1. BaAg6In6 (C2/m, monoclinic), Ba(In) (q = 0) center (site 1 of 3), 26-atom cell, from the pure elements: HSE06 hybrid DFT (remark: doubtful: it includes the strain energy of another functional's geometry) formation energy E_f 0.89 eV
2. CaLaAgTe3 (Cmcm, orthorhombic): r2SCAN meta-GGA volume per atom 32.1 Å^3/atom
3. CsAlCl4 (Pnma), S substituting for Cl (site 1 of 3), 1 in 32: r2SCAN meta-GGA total spin magnetic moment of the cell 1 μB, largest single-site spin moment (m_max) 0.568 μB
4. AlBN2 (Pc): DFT (PBEsol) theoretical minimum direct energy gap 3.064 eV
5. Pd2Se3, 2D sheet: r2SCAN meta-GGA lattice parameter a 5.942 Å, unit-cell edge length b 6.054 Å, thickness t measured between outermost atomic centres 3.821 Å
6. (0001) Rh3In4 surface (R-3m, rhombohedral), 21.7 Å film: r2SCAN+SOC specific surface energy 1.08 J m-2
7. ordered In0.25Ga0.75As0.125Sb0.875 (Cm, monoclinic), V(Ga) (q = 0) center (site 4 of 6), 48-atom cell, from the pure elements: r2SCAN+rVV10 (remark: doubtful) formation energy E_f 1.76 eV
8. Mg3BN3 (P63/mmc), W substituting for Mg (3-fold site), 1 in 24: HSE06 hybrid DFT (remark: doubtful: the moment doesn't fit the electron count, so bands are partly filled on this k-mesh) theoretical largest energy gap near the Fermi level 1.466 eV, theoretical HOMO-LUMO energy gap ΔE_HL 0.000 eV, total spin magnetic moment of the cell 1 μB, largest single-site spin moment (m_max) 0.691 μB